Calculated properties

CuScHfSe4 (Imma) by r2SCAN with HSE06 band edges => Fermi-level limit for hole doping measured upward from the top of the valence band 0.11 eV, n-type doping limit (E_CBM − EF) 0.10 eV
chalcopyrite CuGaSe2 (I-42d) by r2SCAN with HSE06 band edges => Fermi-level limit for hole doping measured upward from the top of the valence band -0.33 eV, n-type doping limit (E_CBM − EF) 0.43 eV
NaLi3SiO4 (I41/a) by r2SCAN with HSE06 band edges (remark: only lower bounds) => Fermi-level limit for hole doping measured upward from the top of the valence band 1.38 eV, n-type doping limit (E_CBM − EF) 1.00 eV
LiGeBO4 (I-4) by r2SCAN with HSE06 band edges (remark: only lower bounds) => Fermi-level limit for hole doping measured upward from the top of the valence band 2.30 eV, n-type doping limit (E_CBM − EF) 1.53 eV
Ba2InGaO5 (Imma) by r2SCAN with HSE06 band edges => Fermi-level limit for hole doping measured upward from the top of the valence band 0.30 eV, n-type doping limit (E_CBM − EF) 0.02 eV
RbYO2 (R-3m) by r2SCAN with HSE06 band edges (remark: only lower bounds) => Fermi-level limit for hole doping measured upward from the top of the valence band 0.46 eV, n-type doping limit (E_CBM − EF) 1.24 eV
Cu2ZnSnS4 (I-4) by r2SCAN with HSE06 band edges => Fermi-level limit for hole doping measured upward from the top of the valence band 0.22 eV, n-type doping limit (E_CBM − EF) 0.46 eV
CdInSbTe (R3m) by r2SCAN+rVV10 with HSE06 band edges => Fermi-level limit for hole doping measured upward from the top of the valence band 0.03 eV, n-type doping limit (E_CBM − EF) -0.24 eV
Ca3AlN3 (P21/c) by r2SCAN with HSE06 band edges => Fermi-level limit for hole doping measured upward from the top of the valence band 0.57 eV, n-type doping limit (E_CBM − EF) 0.98 eV
TiSn7O16 (Immm) by r2SCAN with HSE06 band edges (remark: only lower bounds) => Fermi-level limit for hole doping measured upward from the top of the valence band 0.79 eV, n-type doping limit (E_CBM − EF) -1.33 eV
NdMoO4Br (P-1) by r2SCAN with HSE06 band edges (remark: only lower bounds) => Fermi-level limit for hole doping measured upward from the top of the valence band 0.21 eV
DyPS4 (I41/acd) by r2SCAN with HSE06 band edges (remark: only lower bounds) => Fermi-level limit for hole doping measured upward from the top of the valence band 0.18 eV